First-principles data

At the r2SCAN meta-GGA level, Ag$_{2}$PdF$_{5}$ (Immm, No. 71) shows a slope of E$_{g}$ versus pressure of 0.6 meV/GPa, a theoretical derivative of the band gap with respect to ln V of -0.04 eV, a theoretical derivative of the smallest direct gap with respect to ln V of -0.03 eV, a logarithmic derivative of the magnetic moment with respect to volume of 0.28 and a hydrostatic bulk modulus of 61.3 GPa. According to r2SCAN meta-GGA, Ca2LaRuO6 (#2) has a slope of E$_{g}$ versus pressure of -9.9 meV/GPa, a theoretical derivative of the band gap with respect to ln V of 1.39 eV, a theoretical derivative of the smallest direct gap with respect to ln V of 1.37 eV, a logarithmic derivative of the magnetic moment with respect to volume of 0.10 and a hydrostatic bulk modulus of 141 GPa. According to r2SCAN meta-GGA, Ba2CrNbS6 (C2/m) has a slope of E$_{g}$ versus pressure of -25.0 meV/GPa, a theoretical derivative of the band gap with respect to ln V of 1.44 eV, a theoretical derivative of the smallest direct gap with respect to ln V of 1.44 eV, a logarithmic derivative of the magnetic moment with respect to volume of 0.38 and a hydrostatic bulk modulus of 57.8 GPa. According to r²SCAN+U, CaCoTe$_{2}$O$_{8}$ (Cmmm, No. 65) has a slope of E$_{g}$ versus pressure of 4.9 meV/GPa, a theoretical derivative of the band gap with respect to ln V of -0.59 eV, a logarithmic derivative of the magnetic moment with respect to volume of 0.00 and a hydrostatic bulk modulus of 122 GPa. At the r²SCAN+rVV10 level, CuInP$_{2}$Se$_{6}$ (P$\bar{3}$1c, No. 163) shows a slope of E$_{g}$ versus pressure of -5.0 meV/GPa, a theoretical derivative of the band gap with respect to ln V of 0.13 eV, a theoretical derivative of the smallest direct gap with respect to ln V of -0.03 eV and a hydrostatic bulk modulus of 26.1 GPa. According to r2SCAN meta-GGA, Rh$_{2}$O$_{3}$ (R$\bar{3}$c, No. 167) has a slope of E$_{g}$ versus pressure of 6.3 meV/GPa, a theoretical derivative of the band gap with respect to ln V of -1.59 eV, a theoretical derivative of the smallest direct gap with respect to ln V of -1.60 eV and a hydrostatic bulk modulus of 250 GPa. According to r2SCAN meta-GGA, Cs$_{2}$OsF$_{6}$ (P$\bar{3}$m1, No. 164) has a slope of E$_{g}$ versus pressure of -4.8 meV/GPa, a theoretical derivative of the band gap with respect to ln V of 0.12 eV, a theoretical derivative of the smallest direct gap with respect to ln V of 0.09 eV, a logarithmic derivative of the magnetic moment with respect to volume of 0.02 and a hydrostatic bulk modulus of 24.9 GPa. According to r²SCAN+rVV10, C$_{12}$H$_{10}$Cl$_{2}$N$_{4}$Zn (C2/c, No. 15) has a slope of E$_{g}$ versus pressure of -83.0 meV/GPa, a theoretical derivative of the band gap with respect to ln V of 1.41 eV, a theoretical derivative of the smallest direct gap with respect to ln V of 1.45 eV and a hydrostatic bulk modulus of 17.0 GPa. According to r2SCAN meta-GGA, Gd2Mo3O12 (Pba2) has a slope of E$_{g}$ versus pressure of 9.1 meV/GPa, a theoretical derivative of the band gap with respect to ln V of -0.38 eV, a theoretical derivative of the smallest direct gap with respect to ln V of -0.51 eV, a logarithmic derivative of the magnetic moment with respect to volume of 0.01 and a hydrostatic bulk modulus of 41.6 GPa. At the r2SCAN meta-GGA level, ZnGa$_{2}$TeO$_{6}$ (C2/c, No. 15) shows a slope of E$_{g}$ versus pressure of 9.7 meV/GPa, a theoretical derivative of the band gap with respect to ln V of -1.04 eV and a hydrostatic bulk modulus of 107 GPa. According to r2SCAN meta-GGA, Cu2GeS3 (Fdd2) has a slope of E$_{g}$ versus pressure of 47.8 meV/GPa, a theoretical derivative of the band gap with respect to ln V of -3.93 eV, a theoretical derivative of the smallest direct gap with respect to ln V of -3.93 eV and a hydrostatic bulk modulus of 82.2 GPa. At the r²SCAN+U level, LiCoF4 (P21/c) shows a slope of E$_{g}$ versus pressure of -1.5 meV/GPa, a theoretical derivative of the band gap with respect to ln V of 0.10 eV, a theoretical derivative of the smallest direct gap with respect to ln V of 0.06 eV, a logarithmic derivative of the magnetic moment with respect to volume of 0.03 and a hydrostatic bulk modulus of 68.3 GPa. According to r2SCAN meta-GGA, Ag$_{6}$VF$_{12}$ (R$\bar{3}$, No. 148) has a slope of E$_{g}$ versus pressure of 13.7 meV/GPa, a theoretical derivative of the band gap with respect to ln V of -0.64 eV, a theoretical derivative of the smallest direct gap with respect to ln V of -0.67 eV, a logarithmic derivative of the magnetic moment with respect to volume of -3.66 and a hydrostatic bulk modulus of 46.6 GPa. According to r2SCAN meta-GGA, CaPt(BO$_{3}$)$_{2}$ (R$\bar{3}$, No. 148) has a slope of E$_{g}$ versus pressure of 12.5 meV/GPa, a theoretical derivative of the band gap with respect to ln V of -1.64 eV, a theoretical derivative of the smallest direct gap with respect to ln V of -1.91 eV and a hydrostatic bulk modulus of 131 GPa. According to r²SCAN+U, CoSbF$_{5}$ (C2/c, No. 15) has a slope of E$_{g}$ versus pressure of -21.5 meV/GPa, a theoretical derivative of the band gap with respect to ln V of 0.68 eV, a theoretical derivative of the smallest direct gap with respect to ln V of 0.32 eV, a logarithmic derivative of the magnetic moment with respect to volume of -0.01 and a hydrostatic bulk modulus of 31.6 GPa. According to r²SCAN+rVV10, InGaSe$_{3}$ (P6$_{1}$, No. 169) has a slope of E$_{g}$ versus pressure of 41.6 meV/GPa, a theoretical derivative of the band gap with respect to ln V of -1.39 eV, a theoretical derivative of the smallest direct gap with respect to ln V of -1.39 eV and a hydrostatic bulk modulus of 33.4 GPa. According to r2SCAN meta-GGA, SrAu$_{2}$O$_{4}$ (I4$_{1}$/a, No. 88) has a slope of E$_{g}$ versus pressure of 14.7 meV/GPa, a theoretical derivative of the band gap with respect to ln V of -1.54 eV, a theoretical derivative of the smallest direct gap with respect to ln V of -1.82 eV and a hydrostatic bulk modulus of 105 GPa. At the r2SCAN meta-GGA level, CuMgF$_{6}$ (R$\bar{3}$, No. 148) shows a slope of E$_{g}$ versus pressure of 3.6 meV/GPa, a theoretical derivative of the band gap with respect to ln V of -0.13 eV, a theoretical derivative of the smallest direct gap with respect to ln V of -0.08 eV, a logarithmic derivative of the magnetic moment with respect to volume of 0.22 and a hydrostatic bulk modulus of 37.8 GPa. According to r2SCAN meta-GGA, La$_{2}$SiO$_{4}$(CO$_{3}$) (P$\bar{1}$, No. 2) has a slope of E$_{g}$ versus pressure of 42.4 meV/GPa, a theoretical derivative of the band gap with respect to ln V of -4.68 eV, a theoretical derivative of the smallest direct gap with respect to ln V of -5.20 eV and a hydrostatic bulk modulus of 110 GPa. At the r2SCAN meta-GGA level, IrTaO4 (I41md) shows a slope of E$_{g}$ versus pressure of 0.5 meV/GPa, a theoretical derivative of the band gap with respect to ln V of -0.13 eV, a theoretical derivative of the smallest direct gap with respect to ln V of -0.36 eV and a hydrostatic bulk modulus of 266 GPa. According to r2SCAN meta-GGA, Li$_{7}$NbO$_{6}$ (R3, No. 146) has a slope of E$_{g}$ versus pressure of 13.6 meV/GPa, a theoretical derivative of the band gap with respect to ln V of -1.39 eV, a theoretical derivative of the smallest direct gap with respect to ln V of -2.23 eV and a hydrostatic bulk modulus of 102 GPa. At the r2SCAN meta-GGA level, SrTb$_{2}$O$_{4}$ (Pnma, No. 62) (remark: 4f levels left out) shows a slope of E$_{g}$ versus pressure of -7.8 meV/GPa, a theoretical derivative of the band gap with respect to ln V of 0.87 eV, a theoretical derivative of the smallest direct gap with respect to ln V of 0.87 eV and a hydrostatic bulk modulus of 112 GPa. According to r²SCAN+U, PbNiO$_{3}$ (R3c, No. 161) has a slope of E$_{g}$ versus pressure of -3.5 meV/GPa, a theoretical derivative of the band gap with respect to ln V of 0.51 eV, a theoretical derivative of the smallest direct gap with respect to ln V of 0.08 eV, a logarithmic derivative of the magnetic moment with respect to volume of 0.10 and a hydrostatic bulk modulus of 147 GPa. At the r²SCAN+rVV10 level, Ba$_{2}$SiSe$_{4}$ (P2$_{1}$/m, No. 11) shows a slope of E$_{g}$ versus pressure of -25.2 meV/GPa, a theoretical derivative of the band gap with respect to ln V of 0.78 eV, a theoretical derivative of the smallest direct gap with respect to ln V of 0.78 eV and a hydrostatic bulk modulus of 31.0 GPa.